First-principles data

Pt<sub>2</sub>ZrS<sub>2</sub>Se<sub>4</sub> (P3m1), As incorporated on the S sublattice (next to 3 Pt), 25% As-doped by LDA -> mean density of states in a window of roughly ±0.4 eV centred on E<sub>F</sub> 0.263 states/eV per atom
InZn<sub>7</sub>Ca<sub>2</sub> (C222), Cd incorporated on the Zn sublattice (site 3 of 5), 1-in-21 replacement by HSE06 (remark: doubtful: it includes the strain energy of another functional's geometry) -> substitutional energy -0.1 eV
GaFeCr<sub>2</sub>N (P4/mmm), neutral Cr-on-Fe antisite defect, 30-atom supercell by r²SCAN+rVV10 -> cell spin magnetic moment 42.63 μ_B, highest spin magnetic moment among all atomic sites 2.401 μ_B
Ag<sub>2</sub>SiSe<sub>3</sub>(010) surface (P2<sub>1</sub>/c), thickness t = 6.9 Å by N12 -> EA 3.6 eV